First-principles data

HSE06-D3(BJ)//r²SCAN+rVV10 with a ωB97M-V cluster correction run on Si(100) 2×1 with both atoms of every dimer bearing one H, etch step H2O2(g) → H2O (near the surface, with no covalent bond to it) + O (on its neighbour Si and the site's own Si), with the surface's Si-Si (the named bond) parted (the first reaction of H2O2 near the Si-Si back bond of (*Si)SiF3; once the site has reacted with 2 HF), 1.18 nm^2 surface supercell (remark: r2SCAN+rVV10 missed its lab check on barriers; another bond may react more easily) finished: ΔE‡ relative to the adsorbed state = 1.14 eV, transition state energy with respect to the separated reactants = 0.83 eV, barrier height for the reverse reaction = 6.61 eV, overall barrier height, max(E_j − E_i) for state j after state i = 1.14 eV
rev-vdW-DF2//r²SCAN+rVV10 run on clean TiN (100) facet, reaction [C4H10N]* + Ru(tmm)(CO)3 → [C4H10N]Ru(tmm)(CO)2* + CO (Ru(tmm)(CO)3 = tricarbonyl(trimethylenemethane)ruthenium) at a full inhibitor layer of butylamine (bound by BuNH2 → C4H10N* + ½ H2; 5.6 per nm²), less one molecule per cell,, simulation cell cross-section 1.78 nm² (remark: not checked against measurements; a higher saddle may lie on the way; a spectator ligand has slipped on or left its metal; an unconfirmed saddle; its electronic state is in doubt) finished: ΔE‡ (from the adsorbed state) = 2.59 eV
HSE06-D3(BJ)//r²SCAN+rVV10 run on otherwise hydrogen-terminated Si(111) surface, reaction Cl* + H* → HCl(g) (recombinative desorption) at two neighbouring top atoms (Si-Cl and Ge-H), periodic surface cell, 1.15 nm² (remark: r2SCAN+rVV10 missed its lab check on barriers; a state with two lone dangling bonds may have a lower, spin-polarized form; the saddle may be that of another motion) finished: activation energy E_a = 2.68 eV, E_a,rev (from adsorbed products) = 0.03 eV, overall activation energy, largest rise from any state to a later one, with desorption included = 2.92 eV
rev-vdW-DF2//r²SCAN+rVV10 run on dehydrated surface of amorphous SiO2 bearing strained, exposed Si centers and 1.4 free OH groups per square nanometer, reaction SnCl4 → SnCl3* + Cl*, simulation cell cross-section 1.45 nm² (remark: r2SCAN+rVV10 missed its lab check on barriers; an unconfirmed saddle; one patch of a glass that a learned potential made; the slab has a lower form) finished: ΔE‡ (from the adsorbed state) = 0.54 eV, E_TS relative to the separated reactants = -0.15 eV
r²SCAN+rVV10 run on clean GaAs(001)-β2(2×4), reaction H2S(g) → SH* + H* (dissociative adsorption; SH goes to the Ga atom and H to the As atom) at a threefold atom at the trench's edge and the dimer atom that it bears (bare Ga and bare As), 2.55 nm² cell (remark: this method missed its lab check on barriers) finished: transition-state energy relative to the adsorbed state = 0.73 eV, E_TS relative to separated reactants = -0.06 eV, reverse activation barrier E_a(rev) = 1.02 eV
optB88-vdW//r²SCAN+rVV10 run on bare Mo(110), reaction C2F3O* → CF3* + CO* at a full inhibitor layer of CF3COOH (bound by CF3COOH → C2OF3* + O* + ½ H2; 3.9 per nm²), 1.54 nm² cell (remark: r2SCAN+rVV10 missed its lab check on layers' densities and losses) finished: reaction barrier = 1.79 eV
RPBE//r²SCAN+rVV10 run on InAs(110) clean surface, reaction Be (adatom) + In (top layer) → Be (top layer) + In (adatom) (an adatom's exchange into the top layer), periodic surface cell, 1.57 nm² (remark: not checked against measurements) finished: activation energy E_a = 0.18 eV, reverse activation barrier E_a(rev) = 1.85 eV
RPBE//r²SCAN+rVV10 run on uncovered monoclinic HfO2 (-111), etch step PF3(g) → F (on 1 Hf) + PF2 (on 2 Hf and 1 O) (PF3 breaking its P-F bond), 1.31 nm^2 surface supercell (remark: not checked against measurements; the path starts from an adduct; the saddle covers only a later part of the step) finished: ΔE‡ relative to the adsorbed state = -0.05 eV, transition state energy with respect to the separated reactants = -0.01 eV, overall barrier height, max(E_j − E_i) for state j after state i = 0.04 eV
HSE06-D3(BJ)//r²SCAN+rVV10 run on InN(10-10) clean surface, reaction Be (adatom) + In (top layer) → Be (top layer) + In (adatom) (an adatom's exchange into the top layer), periodic surface cell, 1.61 nm² (remark: not checked against measurements; a carrier lies partly on the slab's underside; its electronic state is in doubt) finished: activation energy E_a = 0.64 eV
optB88-vdW//r²SCAN+rVV10 run on clean (111) facet of Cu, reaction SiMe3(NHSiMe3) → C6H18NSi2* + H* (by C-H scission; SiMe3(NHSiMe3) = hexamethyldisilazane), simulation cell cross-section 0.88 nm² (remark: r2SCAN+rVV10 missed its lab check on barriers; crowded by its periodic images) finished: ΔE‡ (from the adsorbed state) = 1.48 eV, E_TS relative to the separated reactants = 0.63 eV
rev-vdW-DF2//r²SCAN+rVV10 run on clean (010)-oriented α-MoO3 slab, ligand transfer O* + SiF4 → O-SiF3* + F*, which hands F to a top Mo atom (originally bonded to 6 O), 1.29 nm^2 surface supercell (remark: not checked against measurements; a lower path may exist; the slab may be too thin) finished: ΔE‡ relative to the adsorbed state = 1.28 eV, transition state energy with respect to the separated reactants = 1.10 eV, barrier height for the reverse reaction = 0.42 eV, overall barrier height, max(E_j − E_i) for state j after state i = 1.28 eV
RPBE//r²SCAN+rVV10 run on AlN(0001) with three OH and one H2O per four top-layer Al atoms, one on each, etch step *Al + *OH + HF(g) → *Al-F + H2O(g) (HF turning OH into H2O), 1.00 nm^2 surface supercell (remark: not checked against measurements; other bonds change too; the polar slab has an unscreened field; the surface is metastable, as it has a lower form) finished: ΔE‡ relative to the adsorbed state = 0.74 eV
optB88-vdW//r²SCAN+rVV10 run on a-Al2O3 (7.2 OH/nm²), reaction HfCp2Me2 → Hf(C5H5)2Me* + Me* (HfCp2Me2 = bis(cyclopentadienyl)dimethylhafnium), simulation cell cross-section 1.11 nm² (remark: r2SCAN+rVV10 missed its lab check on barriers; includes a surface proton's move; one patch of a glass that a learned potential made; other bonds change too; the slab has a lower form) finished: ΔE‡ (from the adsorbed state) = 1.28 eV
HSE06-D3(BJ)//r²SCAN+rVV10 run on a-TiO2 (4.1 OH/nm²), reaction O-H* + RuCp2 → O-Ru(C5H5)* + CpH (RuCp2 = bis(cyclopentadienyl)ruthenium), simulation cell cross-section 1.46 nm² (remark: r2SCAN+rVV10 missed its lab check on barriers; one patch of a glass that a learned potential made) finished: ΔE‡ (from the adsorbed state) = 1.78 eV, E_TS relative to the separated reactants = 0.55 eV
RPBE//r²SCAN+rVV10 run on clean (10-10) facet of Ru, reaction HfCl4 → HfCl3* + Cl*, simulation cell cross-section 0.92 nm² (remark: r2SCAN+rVV10 missed its lab check on barriers; its electronic state is in doubt; r2SCAN+rVV10's magnetism here may be an artefact) finished: ΔE‡ (from the adsorbed state) = 0.24 eV, E_TS relative to the separated reactants = -1.79 eV
rev-vdW-DF2//r²SCAN+rVV10 run on Cu2O(100) with 5.6 bridging OH per nm² (a model of copper's native oxide), reaction Ru(EtCp)(NC4H4) → C11H12NRu* + H* (by C-H scission; Ru(EtCp)(NC4H4) = (ethylcyclopentadienyl)(pyrrolyl)ruthenium), 1.43 nm² cell (remark: r2SCAN+rVV10 missed its lab check on barriers) finished: ΔE‡ (from the adsorbed state) = 1.54 eV, E_TS relative to the separated reactants = 0.57 eV
rev-vdW-DF2 on r²SCAN+rVV10 geometries run on a-SiBCN containing 8 at.% H (Si28B24N54C8H10 cell), reaction B-N + NH3 → B-NH2 + H-N of one molecule with one B-N bond, one representative bond, r = 1.58 Å, attacked atom B (neighbors N ×3), leaving atom N (neighbors B ×3, Si ×1, angles to the bond 103°/106°/136°) (remark: barely checked against measurements; the glass is a bond-switching model; other bonds change too; this glass's gap and easiest reactions may be those of defects; probably about 0.2 eV too low, to judge by coupled cluster on molecules; includes the molecule's move from another atom, where it may react more easily) finished: energy barrier relative to the most stable pre-reaction complex at the bond = 2.28 eV
r²SCAN+rVV10 run on amorphous Si3N4, surface groups: 4.3 NH2/nm² + 4.3 NH/nm², reaction CH3O3S* + H* → MeSO3H at a full inhibitor layer of methanesulfonic acid (bound by MeSO3H + NH2* → CH3SO3* + NH3; 3.4 per nm²), simulation cell cross-section 1.16 nm² (remark: this method missed its lab check on layers' densities and losses; a lower path may exist; its edge-sharing tetrahedra may be unusually reactive; one patch of a glass that a learned potential made; the slab has a lower form) finished: reaction barrier = 3.26 eV
RPBE//r²SCAN+rVV10 run on fluorinated β-Ga2O3(010), with 2.9 terminal F and 8.7 bridging F per nm², etch step HBr(g) → Br (on 1 Ga) + H (on 1 O) (HBr splitting its H-Br bond, starting over Ga and O), 1.37 nm² cell (remark: not checked against measurements; the surface is metastable, as it has a lower form) finished: intrinsic activation barrier (referenced to the adsorbed reactants) = 0.53 eV, TS energy relative to isolated reactants = 0.51 eV, backward barrier = 0.51 eV
HSE06-D3(BJ)//r²SCAN+rVV10 run on clean Ge(001)-2×1 at an in-plane strain of +1.5%, reaction GeH4(g) → GeH3* + H* (dissociative adsorption) at the two atoms of one dimer (bare Ge and bare Ge), periodic surface cell, 2.64 nm² (remark: r2SCAN+rVV10 missed its lab check on barriers) finished: transition-state energy relative to the adsorbed state = 0.68 eV, E_TS relative to separated reactants = 0.18 eV, reverse activation barrier E_a(rev) = 1.92 eV, overall kinetic barrier (largest cumulative energy climb between any state and a later one) = 0.68 eV
r²SCAN+rVV10 run on amorphous HfAl2O5, reaction Al-O + H2O → Al-OH + H-O of one molecule with one Al-O bond, at one 1.77 Å bond picked as typical, with the attacked Al bonded to 4 O, and the leaving O to 2 Al and 1 Hf at angles of 113° and 142° to the bond (remark: barely checked against measurements; a learned potential made the glass; other bonds change too; probably about 0.2 eV too low, to judge by coupled cluster on molecules; the search is unsure in glasses with a metal; includes the molecule's move from another atom, where it may react more easily; the attacked bond doesn't fully break; a higher saddle may lie on the way) finished: energy barrier relative to the most stable pre-reaction complex at the bond = 0.88 eV
optB88-vdW//r²SCAN+rVV10 run on clean (110) facet of W, reaction C7H5O* + H2O → benzaldehyde + OH* at a full inhibitor layer of benzaldehyde (bound by benzaldehyde → C7H5O* + ½ H2; 2.0 per nm²), simulation cell cross-section 1.48 nm² (remark: r2SCAN+rVV10 missed its lab check on layers' densities and losses; includes a rearrangement of the surface) finished: ΔE‡ (from the adsorbed state) = 0.39 eV
r²SCAN on r²SCAN+rVV10 geometries run on a-Zn2SiO4, reaction Si-O + HF → Si-F + H-O of one molecule with one Si-O bond, single typical site, bond length 1.63 Å, target Si coordination: 4 O, leaving O coordination: 1 Si and 2 Zn, angles to the bond at O: 122°, 129° (remark: barely checked against measurements; a learned potential made the glass; other bonds change too; probably about 0.2 eV too low, to judge by coupled cluster on molecules; the search is unsure in glasses with a metal; the molecule is no longer intact at the start; a higher saddle may lie on the way) finished: energy barrier relative to the most stable pre-reaction complex at the bond = 0.10 eV